r2SCAN+rVV10 run on (100)-oriented Si₀.₅Ge₀.₅ with a 2×1 surface whose dimer atoms each carry one F, etch step (*GeF)(*Si)2SiF + HF(g) → (*Si)2SiF2 + *GeHF (HF breaking the Si-Ge dimer bond), at the Si that starts bonded to F at 1.60, Si at 2.35, Si at 2.36 and Ge at 2.47 Å, whose 2.47 Å bond breaks, 1.22 nm² cell (remark: this method missed its lab check on barriers; one random arrangement of the alloy) finished: barrier height ΔE‡ above the adsorbed pre-reaction complex = 1.40 eV
r2SCAN+rVV10 run on (101)-oriented alpha-cristobalite SiO₂ with a silanol number of 4.9 OH/nm2 (all single silanols), reaction O-Ta(NtBu)(NMe2)2* + NH3 → O-Ta(NtBu)(NH2)(NMe2)* + HNMe2 (co-reactant's ligand exchange; following O-H* + Ta(NtBu)(NMe2)3 → O-Ta(NtBu)(NMe2)2* + HNMe2; the grafted Ta is bonded to one O of the surface), 1.63 nm² cell (remark: this method missed its lab check on barriers; a lower path may exist) finished: intrinsic activation energy (adsorbed state to transition state) = 0.92 eV, ΔE‡ relative to separated reactants = 0.17 eV, ΔE‡_rev (adsorbed products → TS) = 0.68 eV, overall barrier height including desorption, max(Ej − Ei) over all states i and later states j = 0.95 eV
rev-vdW-DF2//r2SCAN+rVV10 run on hydroxylated β-Ga2O3(010), with 5.8 terminal OH and 5.8 bridging OH per nm², reaction O-SnCl3* + H2O → O-SnCl2(OH)* + HCl (co-reactant's ligand exchange; following O-H* + SnCl4 → O-SnCl3* + HCl; the grafted Sn is bonded to one O and two OH of the surface), 1.37 nm² cell (remark: r2SCAN+rVV10 missed its lab check on barriers; a higher saddle may lie on the way; the barrier may be largely the molecule's release from another site; the products lie above the transition state; the saddle covers only part of the step) finished: ΔE‡ (from the adsorbed state) = 0.98 eV, apparent activation energy (TS relative to the separated reactants) = 0.28 eV, energetic span δE, max(Ej − Ei) with state j after state i, desorption included = 1.24 eV
r2SCAN+rVV10 run on hydrogen-passivated Si(100)-2×1 surface with one hydrogen atom on each dimer atom, etch step H(g) → H (on the site's neighbour Si), with the surface's Si-Si parted (the first reaction of H• near the Si-Si back bond of (*Si)2(*SiH)SiH; biaxially strained by +2%), 1.23 nm² cell (remark: this method missed its lab check on barriers; another bond may react more easily; no saddle was found; semilocal DFT tends to lower or remove radicals' barriers) finished: activation energy relative to the start of the reaction path = 0.00 eV
ωB97M-V//r2SCAN+rVV10 run on hydroxylated bixbyite In₂O₃(111) surface with a bridging OH density of 3.4 nm⁻², reaction O-H* + AlCl3 → O-AlCl2* + HCl (first ligand exchange), 1.78 nm² cell (remark: r2SCAN+rVV10 missed its lab check on barriers; the saddle may be that of another motion) finished: ΔE‡ (from the adsorbed state) = 1.20 eV, apparent activation energy (TS relative to the separated reactants) = -2.07 eV, ΔE‡_rev (referenced to an intermediate) = 0.31 eV, energetic span δE, max(Ej − Ei) with state j after state i, desorption included = 1.53 eV
ωB97M-V//r2SCAN+rVV10 run on otherwise H-covered 3C-SiC(001)-2×1, reaction H(g) + SiH2Cl* → SiH2* + HCl(g) (abstraction by a radical) at a surface Si atom, a neighbouring Si bears H, 1.52 nm² cell (remark: r2SCAN+rVV10 missed its lab check on barriers) finished: ΔE‡ (from the adsorbed state) = 0.70 eV, apparent activation energy (TS relative to the separated reactants) = 0.74 eV, ΔE‡_rev (adsorbed products) = 0.68 eV, energetic span δE, max(Ej − Ei) with state j after state i, desorption included = 0.74 eV
HSE06-D3(BJ)//r2SCAN+rVV10 with a ωB97M-V cluster correction run on F-terminated Ge(110) (one F per surface Ge atom), etch step (*Ge)(*GeF)GeF2 + H2O(g) → (*Ge)GeF2(OH) + *GeHF (H2O breaking the Ge-Ge chain bond; once the site has reacted with 1 F2), 1.36 nm² cell (remark: r2SCAN+rVV10 missed its lab check on barriers) finished: barrier height ΔE‡ above the adsorbed pre-reaction complex = 1.16 eV, E(TS) − E(separated reactants) = 0.48 eV, reverse activation barrier = 1.02 eV
rev-vdW-DF2//r2SCAN+rVV10 run on (0001) surface of β-Si₃N₄ with 6.0 NH₂ nm⁻² and 6.0 NH nm⁻², etch step (*N)SiF3 + HCl(g) + H2O(g) → *NH + H2O(g) + SiClF3(g) (HCl breaking the last Si-N back bond, with H2O as the proton's relay; once the site has reacted with 2 HF; the site also has a dative bond), 1.50 nm² cell (remark: r2SCAN+rVV10 missed its lab check on barriers; a higher saddle may lie on the way; other bonds change too; the reference surface relaxed to a lower form; the saddle covers only a later part of the step) finished: barrier height measured from the adsorbed state = 1.31 eV, energy of the transition state relative to the isolated reactants = -0.28 eV, highest overall barrier between any state and a later state, with the desorption step counted = 1.52 eV
rev-vdW-DF2//r2SCAN+rVV10 run on H-terminated (110) face of diamond, reaction NH2(g) + H* → NH3(g) (abstraction by a radical) at a surface C atom, 1.07 nm² cell (remark: r2SCAN+rVV10 missed its lab check on barriers) finished: ΔE‡ (from the adsorbed state) = 0.01 eV, apparent activation energy (TS relative to the separated reactants) = -0.25 eV, ΔE‡_rev (adsorbed products) = 0.67 eV, energetic span δE, max(Ej − Ei) with state j after state i, desorption included = 0.23 eV
RPBE//r2SCAN+rVV10 run on clean Si(001)-2×1, strained by +3.0% in its plane, reaction Bi (second layer) + Si (top layer) → Bi (top layer) + Si (second layer) (direct exchange between the top two layers; the two bonded atoms swap places directly, with no adatom or vacancy to help), 2.51 nm² cell (remark: not checked against measurements; a bare dimer is flat rather than buckled in some state; its electronic state is in doubt; on this stretched face a flat dimer may be lower) finished: reaction barrier, largest energy increase from a minimum to a saddle = 0.49 eV, barrier of the reverse reaction, largest rise from a local minimum to a saddle point = 1.63 eV
r2SCAN+rVV10 run on (001) surface of monoclinic ZrO₂, hydroxylated with 7.5 bridging OH per nm², reaction O-H* + TaCl5 → O-TaCl4* + HCl (first ligand exchange), 1.07 nm² cell (remark: this method missed its lab check on barriers; a higher saddle may lie on the way; a lower path may exist; the saddle may be that of another motion) finished: activation energy barrier relative to an intermediate state = 1.49 eV, ΔE‡ relative to separated reactants = -1.10 eV, barrier for the reverse step from an intermediate = 1.29 eV
r2SCAN+rVV10 run on bare GaN(101̄0) slab with one Si replacing the nearest like top-layer atom that is not bonded to the active site, reaction NH3(g) → NH2* + H* (dissociative adsorption; NH2 goes to the Ga atom and H to the N atom) at two bonded surface atoms (bare Ga and bare N), 1.32 nm² cell (remark: this method missed its lab check on barriers; the adsorbed state is at another site) finished: ΔE‡ (from the adsorbed state) = 1.10 eV
RPBE//r2SCAN+rVV10 run on uncovered amorphous InGaZnO₄ surface, etch step CHF3(g) → CHF2 (on 1 O) + F (on 1 Ga), with the surface's O-Ga parted (CHF3 breaking its C-F bond), 1.16 nm² cell (remark: not checked against measurements; a lower path may exist; one patch of a glass that a learned potential made) finished: barrier height measured from the adsorbed state = 1.90 eV, energy of the transition state relative to the isolated reactants = 1.87 eV, reverse activation barrier, Ea,rev = 2.94 eV
r2SCAN+rVV10 run on NH₂- and H-covered AlN(101̄0), each outermost Al bearing one NH₂ and each outermost N one H, reaction N-AlMe(OiPr)* + NH2 → N-Al(NH2)(OiPr)* + Me (ligand's substitution by a radical; following N-H* + AlMe2(OiPr) → N-AlMe(OiPr)* + CH4; the grafted Al is bonded to one N and one NH2 of the surface), 0.93 nm² cell (remark: not checked against measurements) finished: ΔE‡ (from the adsorbed state) = 1.18 eV, apparent activation energy (TS relative to the separated reactants) = 0.77 eV, ΔE‡_rev (adsorbed products) = 2.24 eV
rev-vdW-DF2 on r2SCAN+rVV10 geometries run on a-Si:H with 10 at.% H (H₁₂Si₁₀₈ model), reaction Si-H + H2S → Si-SH + H2 of one molecule with one Si-H bond, at one 1.5 Å bond picked for a low product, with the attacked Si bonded to 1 H and 3 Si, and the leaving H to 1 Si (remark: barely checked against measurements; a learned potential made the glass; other bonds change too; probably about 0.2 eV too low, to judge by coupled cluster on molecules; includes the molecule's move from another atom, where it may react more easily) finished: activation energy relative to the molecule's lowest-energy state next to the bond = 1.71 eV
ωB97M-V//r2SCAN+rVV10 run on clean GaAs (110) facet, reaction H2S(g) → SH* + H* (dissociative adsorption; SH goes to the Ga atom and H to the As atom) at two bonded surface atoms (bare Ga and bare As), 1.35 nm² cell (remark: r2SCAN+rVV10 missed its lab check on barriers) finished: ΔE‡ (from the adsorbed state) = 1.18 eV, apparent activation energy (TS relative to the separated reactants) = 0.42 eV, barrier for the reverse reaction = 1.36 eV
RPBE//r2SCAN+rVV10 run on bare InP(110), reaction NH3 → NH2* + H* (dissociative adsorption), 1.47 nm² cell (remark: r2SCAN+rVV10 missed its lab check on barriers) finished: ΔE‡ (from the adsorbed state) = 1.94 eV, apparent activation energy (TS relative to the separated reactants) = 1.23 eV, barrier for the reverse reaction = 0.24 eV
HSE06-D3(BJ)//r2SCAN+rVV10 run on clean InN(0001̄)-(2×2) surface with In adatoms, reaction Ga(CH3)3(g) → Ga(CH3)2* + CH3* (dissociative adsorption; Ga(CH3)2 goes to the N rest atom and CH3 to the In adatom) at an adatom and the nearest rest atom (bare In and bare N), 1.30 nm² cell (remark: r2SCAN+rVV10 missed its lab check on barriers) finished: ΔE‡ (from the adsorbed state) = 0.01 eV, apparent activation energy (TS relative to the separated reactants) = -2.60 eV, barrier for the reverse reaction = 1.03 eV
rev-vdW-DF2//r2SCAN+rVV10 run on clean (111) surface of Au, reaction W(CO)6 → W(CO)5* + CO* (dissociative adsorption), 1.16 nm² cell (remark: r2SCAN+rVV10 missed its lab check on barriers; a barrierless path may exist) finished: ΔE‡ (from the adsorbed state) = 0.82 eV, apparent activation energy (TS relative to the separated reactants) = 0.51 eV, barrier for the reverse reaction = 0.84 eV, overall energy barrier (largest rise from any state to a later one) = 0.82 eV
HSE06-D3(BJ)//r2SCAN+rVV10 run on LaF3(0001), ligand transfer F* + TaCl5 → Cl* + TaFCl4, which hands Cl to a top La atom (originally bonded to 9 F), 1.33 nm² cell (remark: r2SCAN+rVV10 missed its lab check on barriers; a higher saddle may lie on the way; a lower path may exist; other bonds change too; the saddle may be that of another motion) finished: barrier height measured from the adsorbed state = 0.68 eV, energy of the transition state relative to the isolated reactants = -1.36 eV, barrier for the reverse step, starting from the adsorbed products = 1.23 eV, highest overall barrier between any state and a later state, with the desorption step counted = 2.10 eV
RPBE//r2SCAN+rVV10 run on hydroxylated rutile-SnO₂(110) carrying 4.7 terminal OH nm⁻² and 4.7 bridging OH nm⁻², reaction OH* + H2S → SH* + H2O (surface group's replacement), 1.29 nm² cell (remark: not checked against measurements; sensitive to the slab's thickness) finished: ΔE‡ (from the adsorbed state) = 1.33 eV, apparent activation energy (TS relative to the separated reactants) = 1.35 eV, ΔE‡_rev (adsorbed products) = 1.26 eV
rev-vdW-DF2//r2SCAN+rVV10 run on (100) HfF₄, ligand transfer F* + Zn(CH3)2 → CH3* + ZnF(CH3), which hands CH3 to a top Hf atom (originally bonded to 6 F), 1.52 nm² cell (remark: r2SCAN+rVV10 missed its lab check on barriers; the saddle covers only part of the step; the saddle may be that of another motion) finished: barrier height measured from the adsorbed state = 0.25 eV, energy of the transition state relative to the isolated reactants = -0.32 eV, barrier for the reverse step, starting from the adsorbed products = 0.08 eV, highest overall barrier between any state and a later state, with the desorption step counted = 1.75 eV
PBE0-D3(BJ) on r2SCAN+rVV10 geometries run on amorphous MgSiO₃ network, reaction Si-O + HBr → Si-Br + H-O of one molecule with one Si-O bond, at one 1.64 Å bond picked for a low transition state, with the attacked Si bonded to 4 O, and the leaving O to 2 Si and 1 Mg at angles of 124° and 130° to the bond (remark: barely checked against measurements; a learned potential made the glass; other bonds change too; probably about 0.2 eV too low, to judge by coupled cluster on molecules; the search is unsure in glasses with a metal; includes the molecule's move from another atom, where it may react more easily) finished: activation energy relative to the molecule's lowest-energy state next to the bond = 0.99 eV
rev-vdW-DF2//r2SCAN+rVV10 run on clean GaSb(110), reaction SbH3(g) → SbH2* + H* (dissociative adsorption; SbH2 goes to the Ga atom and H to the Sb atom) at two bonded surface atoms (bare Ga and bare Sb), 1.58 nm² cell (remark: r2SCAN+rVV10 missed its lab check on barriers) finished: ΔE‡ (from the adsorbed state) = 0.72 eV, apparent activation energy (TS relative to the separated reactants) = 0.24 eV, barrier for the reverse reaction = 0.55 eV
HSE06-D3(BJ)//r2SCAN+rVV10 run on CuCl(110), ligand transfer Cl* + Sn(acac)2 → acac* + SnCl(acac), which hands acac to a top Cu atom (originally bonded to 3 Cl), 1.60 nm² cell (remark: r2SCAN+rVV10 missed its lab check on barriers; a higher saddle may lie on the way; a lower path may exist; the saddle may be that of another motion; the whole slab distorted, so it may not be the real surface) finished: barrier height measured from the adsorbed state = 1.68 eV, energy of the transition state relative to the isolated reactants = 0.26 eV, barrier for the reverse step, starting from the adsorbed products = 0.61 eV
HSE06-D3(BJ)//r2SCAN+rVV10 run on m-HfO₂(1̄11) surface with mixed hydroxylation, 2.3 bridging and 2.3 terminal OH per nm², reaction O-H* + NiCp2 → O-Ni(C5H5)* + CpH (first ligand exchange), 1.31 nm² cell (remark: r2SCAN+rVV10 missed its lab check on barriers; a higher saddle may lie on the way; a spin crossing wasn't calculated; the saddle may be that of another motion) finished: forward barrier from an intermediate state = 1.39 eV, apparent activation energy (TS relative to the separated reactants) = 0.11 eV, ΔE‡_rev (referenced to an intermediate) = 1.31 eV, energetic span δE, max(Ej − Ei) with state j after state i, desorption included = 1.45 eV
RPBE//r2SCAN+rVV10 run on bare TiO₂-terminated tetragonal SrTiO₃(001), etch step PF3(g) → F (on 1 Ti) + PF2 (on 1 O and 1 Ti) (PF3 breaking its P-F bond), 1.21 nm² cell (remark: not checked against measurements) finished: barrier height measured from the adsorbed state = 0.13 eV, energy of the transition state relative to the isolated reactants = 0.41 eV, reverse activation barrier, Ea,rev = 1.47 eV, overall barrier (largest rise from any state to a later one) = 0.41 eV
r2SCAN+rVV10 run on adsorbate-free rutile-type TiO₂(110), ligand transfer O* + COCl2 → O-COCl* + Cl*, which hands Cl to a top Ti atom (originally bonded to 5 O), 1.15 nm² cell (remark: not checked against measurements; sensitive to the slab's thickness) finished: barrier height measured from the adsorbed state = 0.60 eV, energy of the transition state relative to the isolated reactants = -0.29 eV, reverse activation barrier, Ea,rev = 2.07 eV, overall barrier (largest rise from any state to a later one) = 0.60 eV
PBE0-D3(BJ) on r2SCAN+rVV10 geometries run on amorphous La₂Hf₂O₇ network, reaction Hf-O + H2 → Hf-H + H-O of one molecule with one Hf-O bond, at the bond with the lowest transition state found (remark: barely checked against measurements; a learned potential made the glass; probably about 0.2 eV too low, to judge by coupled cluster on molecules; the search is unsure in glasses with a metal; the molecule may have easier ways to react) finished: activation energy relative to the molecule's lowest-energy state next to the bond = 0.14 eV
HSE06-D3(BJ)//r2SCAN+rVV10 run on clean In₀.₅Ga₀.₅As(110) surface, etch step (*As)(*Br)GaBr2 → the surface without it + GaBr3(g) (GaBr3 leaving; once the site has reacted with 3 Br2), 1.46 nm² cell (remark: not checked against measurements; no saddle was found; the alloy is an ordered stand-in) finished: E_act = 1.43 eV, maximum energy increase from any state to any later state along the reaction path, counting desorption = 1.43 eV
RPBE//r2SCAN+rVV10 run on clean (100) surface of Cu, reaction SiH2Cl2 → SiH2Cl* + Cl* (dissociative adsorption), 1.01 nm² cell (remark: r2SCAN+rVV10 missed its lab check on barriers) finished: ΔE‡ (from the adsorbed state) = 0.26 eV, apparent activation energy (TS relative to the separated reactants) = 0.64 eV, barrier for the reverse reaction = 0.72 eV, overall energy barrier (largest rise from any state to a later one) = 0.64 eV
r2SCAN on r2SCAN+rVV10 geometries run on amorphous As₂Se₃ network, reaction As-Se + NH3 → As-NH2 + H-Se of one molecule with one As-Se bond, mean over 3 typical bonds (remark: barely checked against measurements; a learned potential made the glass; probably about 0.2 eV too low, to judge by coupled cluster on molecules; at some sites the attacked bond doesn't fully break; a higher saddle may lie on the way; at some sites a higher saddle may lie on the way; at some sites it includes the molecule's move from another atom, where it may react more easily) finished: activation energy relative to the molecule's lowest-energy state next to the bond = 1.42 eV